First-principles data

Within DFT-r2SCAN, ScHfFeCu (P4mm) is found to have an average Sc Bader charge of 1.44 e, an average Hf Bader charge of 1.26 e, an average Fe Bader charge of -1.42 e and an average Cu Bader charge of -1.28 e.
Ti<sub>2</sub>PSe (R3m) was studied in DFT-r2SCAN, where its plasma energy ħω_p equals 4.02 eV, its v<sub>F</sub>,rms equals 3.97 ×10⁵ m/s, its ρλ equals 12.3 ×10⁻¹⁶ Ω m², its lowest free-carrier plasma energy equals 3.88 eV, its max. plasma freq. equals 4.29 eV and its product of bulk resistivity and mean free path (ρ<sub>0λ</sub>) along the optimal axis equals 10.7 ×10⁻¹⁶ Ω m².
Within DFT-r2SCAN, Ag1 La4 N1 Si1 (Cmcm) is found to have a real part ε<sub>1</sub> of the complex permittivity for 633 nm light of -0.24 and an Im(ε) at 633 nm of 15.
SrCaIr2 (Amm2) was studied in DFT-r2SCAN, where its L* (CIELAB colour) equals 68, its color coordinate a* equals -5, its b* equals -1 and its CIELAB chroma C* equals 5.
CuMgP2O7 (P-1) was studied in r2SCAN+U, where its Mg NQCC (absolute value) equals 9.54 MHz and its position of the highest-frequency peak in the magnesium NQR spectrum equals 2.82 MHz.
La<sub>2</sub>HfN<sub>2</sub>Te<sub>2</sub> (I4/mmm) was studied in DFT-r2SCAN, where its nitrogen 2p occupation number per atom equals 4.1, its N 2p-band center vs. VBM (occupied states) equals -2.71 eV, its tellurium 5s occupation number per atom equals 1.7, its Te 5s-band center vs. VBM (occupied states) equals -10.65 eV, its tellurium 5p occupation number per atom equals 4.5 and its Te 5p-band center vs. VBM (occupied states) equals -2.21 eV.
Y<sub>3</sub>ZnIn<sub>2</sub> (P-3m1) was studied in DFT-r2SCAN, where its plasma energy ħω_p equals 2.90 eV, its v<sub>F</sub>,rms equals 3.65 ×10⁵ m/s, its ρλ equals 24.3 ×10⁻¹⁶ Ω m², its lowest free-carrier plasma energy equals 2.80 eV, its max. plasma freq. equals 3.10 eV and its product of bulk resistivity and mean free path (ρ<sub>0λ</sub>) along the optimal axis equals 21.6 ×10⁻¹⁶ Ω m².
Within DFT-HSE06, Li<sub>5</sub>AmO<sub>5</sub> (C2/m) is found to have a calculated smallest direct band-gap energy E<sub>g</sub>,dir of 3.24 eV.
MnV2SbO8 (Cmmm) was studied in r2SCAN+U, where its E<sub>form</sub> equals -2.15 eV per atom.
Within DFT-r2SCAN, Ba<sub>2</sub>Ag<sub>3</sub>In<sub>5</sub> (P-4m2) is found to have a plasma energy ħω_p of 4.16 eV, a v<sub>F</sub>,rms of 6.29 ×10⁵ m/s, a ρλ of 19.1 ×10⁻¹⁶ Ω m², a lowest free-carrier plasma energy of 2.56 eV, a max. plasma freq. of 4.77 eV and a product of bulk resistivity and mean free path (ρ<sub>0λ</sub>) along the optimal axis of 14.6 ×10⁻¹⁶ Ω m².
Within r2SCAN+U+rVV10, HgMn<sub>2</sub>SnCl<sub>8</sub> (P2/m) is found to have a mean atomic volume of 24.8 Å³ per atom.
MgIn<sub>5</sub>Ga<sub>2</sub> (I4/mmm) was studied in DFT-r2SCAN, where its interband contribution to ε<sub>2</sub> at 0.5 eV equals 191, its interband contribution to ε<sub>2</sub> at 0.75 eV equals 91, its interband contribution to ε<sub>2</sub> at 1 eV equals 50, its interband contribution to ε<sub>2</sub> at 1.25 eV equals 34, its interband contribution to ε<sub>2</sub> at 1.5 eV equals 22 and its interband contribution to ε<sub>2</sub> at 2 eV equals 17.
Na3Eu(CO3)3 (Ama2) was studied in DFT-HSE06, where its calculated band-gap energy equals 2.78 eV.
Sc<sub>3</sub>Cu (Immm) was studied in DFT-r2SCAN, where its net magnetic moment μ equals 0.00 μB per atom.
RbCa<sub>2</sub>NpBr<sub>8</sub> (P2/m) was studied in r2SCAN+rVV10, where its calculated band-gap energy equals 1.88 eV.
BaSr<sub>2</sub>RhO<sub>5</sub> (Immm) was studied in DFT-r2SCAN, where its modulus of rigidity (G) equals 61.0 GPa, its Young's modulus equals 156 GPa, its ν equals 0.28, its mass density equals 6.06 g/cm^3, its hydrostatic bulk modulus equals 118 GPa and its universal anisotropy index A^U equals 0.76.
CsAgZnCl<sub>4</sub> (P2<sub>1</sub>/m) was studied in DFT-HSE06, where its calculated smallest direct band-gap energy E<sub>g</sub>,dir equals 4.57 eV and its calculated E<sub>g</sub>^SOC equals 4.53 eV.
Within DFT-r2SCAN, Pd<sub>2</sub>AuBi (P4/mmm) is found to have an interband contribution to ε<sub>2</sub> at 0.5 eV of 43, an interband contribution to ε<sub>2</sub> at 0.75 eV of 32, an interband contribution to ε<sub>2</sub> at 1 eV of 35, an interband contribution to ε<sub>2</sub> at 1.25 eV of 35, an interband contribution to ε<sub>2</sub> at 1.5 eV of 30 and an interband contribution to ε<sub>2</sub> at 2 eV of 24.
CuAuF<sub>5</sub> (P-1) was studied in r2SCAN shifted to the HSE06 gap, where its lowest photon energy with direct absorption coefficient α<sub>dir</sub> ≥ 1 μm⁻¹ equals 3.20 eV, its calculated absorption edge offset above E<sub>g</sub> equals 0.02 eV, its lowest photon energy with direct absorption coefficient α<sub>dir</sub> ≥ 10 μm⁻¹ equals 3.37 eV, its α<sub>dir</sub>(589 nm) equals 0.00 per μm and its η<sub>max</sub> of an ideal 0.5 μm thick solar cell (direct transitions only) equals 2.8 %.
Within DFT-r2SCAN, Sr2TeF2 (I4/mmm) is found to have a bulk/shear modulus ratio of 1.90, a longitudinal speed of sound of 4.17 km s⁻¹, a sound velocity v<sub>T</sub> (shear mode) of 2.32 km s⁻¹, an average speed of sound of 2.58 km s⁻¹, a θ<sub>D</sub> of 271 K and a κ<sub>L</sub>,min of 0.61 W/m-K.
Within DFT-r2SCAN, MnFeGa<sub>2</sub> (Pmmm) is found to have a calculated band-gap energy of 0.00 eV.
Within DFT-r2SCAN, Ta<sub>3</sub>W (Pm-3n) is found to have an average Bader volume of Ta of 16.4 Å3 and an average Bader volume of W of 21.9 Å3.
Within DFT-r2SCAN, Sc<sub>5</sub>HfP<sub>6</sub> (C2/m) is found to have a real part ε<sub>1</sub> of the complex permittivity for 633 nm light of 10 and an Im(ε) at 633 nm of 12.
Within r2SCAN+rVV10, MoP<sub>2</sub>O<sub>8</sub> (P2<sub>1</sub>2<sub>1</sub>2) is found to have a formation energy relative to the convex hull of 0.0 meV/atom, a cohesion energy of 5.48 eV per atom and a mass density of 3.49 g/cm^3.